Calculations on the (112) face of Hf4Se (I-42d) with r2SCAN yield an E_surf of 1.53 J/m².